DFT results

r²SCAN+rVV10 predicts that Mg2Zn3S3Te2 (R3m) has a m$_e$* of 0.23 m_0. DFT (LDA) predicts that Li4AuCl3 (Pm-3m) has a m$_e$* of 0.44 m_0. DFT (LDA) predicts that InGaBi2S2 (Cm) (remark: doubtful: the gap is so narrow that the bands may be inverted) has a m$_e$* of 0.11 m_0. DFT (r2SCAN) gives SrCaBiI (R3m, #160) a m$_e$* of 0.40 m_0. DFT-PBEsol predicts that barium molybdate (I4$_1$/amd, #141) has a m$_e$* of 1.09 m_0. r²SCAN+rVV10 predicts that ordered GeSe$_{0.25}$S$_{0.75}$ (Pm, #6) (remark: doubtful) has a m$_e$* of 0.30 m_0. DFT-PBEsol gives CdHe$_2$SnF$_6$ (Fm-3m, #225) a m$_e$* of 0.46 m_0. r²SCAN+D3(BJ) predicts that GaSBr (C2/m, #12) (remark: doubtful) has a m$_e$* of 0.49 m_0. DFT (r2SCAN) predicts that SrPb$_4$Se$_2$S$_3$ (Immm, #71) (remark: doubtful) has a m$_e$* of 0.43 m_0. GAM predicts that Ba2ZnO2ClBr (I4mm) has a m$_e$* of 0.35 m_0. TM predicts that Ga$_2$Si$_2$O$_7$ (C2/m, #12) has a m$_e$* of 0.37 m_0. DFT (LDA) gives Zn$_2$Ga$_2$O$_5$ (R3m, #160) a m$_e$* of 0.19 m_0. DFT-PBEsol predicts that BeCdZn2Se4 (R3m) has a m$_e$* of 0.11 m_0. DFT (r2SCAN) gives ordered Rb$_{0.5}$K$_{0.5}$NbO$_3$ (R3m, #160) a m$_e$* of 0.94 m_0. DFT (LDA) gives CsGeF$_3$ (R3c, #161) a m$_e$* of 0.80 m_0. rMS-RPBEl gives InAlTe$_3$ (Cc, #9) a m$_e$* of 0.28 m_0. DFT (r2SCAN) gives barium hafnium sulfide (Cmmm, #65) (remark: doubtful) a m$_e$* of 0.31 m_0. DFT (LDA) predicts that Li3AgI4 (I-42m) has a m$_e$* of 0.30 m_0. DFT-PBEsol gives Na2SrSbF (P4/mmm) a m$_e$* of 0.20 m_0. DFT (LDA) gives Sr$_3$SnO$_4$ (Amm2, #38) a m$_e$* of 0.87 m_0. DFT-PBEsol predicts that In$_5$AlP$_4$As$_2$ (P3m1, #156) has a m$_e$* of 0.05 m_0. DFT-PBEsol gives TiPtO4 (I41md) a m$_e$* of 0.95 m_0. DFT (r2SCAN) predicts that ordered Hg$_{0.5}$Zn$_{0.5}$Se$_{0.25}$S$_{0.75}$ (C2, #5) has a m$_e$* of 0.09 m_0. hybrid DFT (HSE06) gives HgMg3S2Te2 (P3m1) a m$_e$* of 0.18 m_0. DFT-PBEsol gives ordered Sr$_{0.5}$Ca$_{0.5}$MoO$_4$ (I-4, #82) a m$_e$* of 2.65 m_0. MVS gives ordered GaP$_{0.6}$As$_{0.4}$ (Imm2, #44) (remark: doubtful) a m$_e$* of 0.33 m_0. BEEF-vdW predicts that MgGa2GeN4 (I-42m) has a m$_e$* of 0.19 m_0. DFT-PBEsol predicts that Sr3Sc2O5Se (P4/mmm) has a m$_e$* of 0.51 m_0. DFT-PBEsol gives BaMgOPo (P6$_3$mc, #186) a m$_e$* of 0.17 m_0. LMBJ gives Sr$_7$MgSi$_4$ (P-43m, #215) a m$_e$* of 1.15 m_0. PBEsol+SOC predicts that Na2AuH5 (I4mm) has a m$_e$* of 0.45 m_0. WC predicts that LiMgP (R-3m) has a m$_e$* of 0.38 m_0.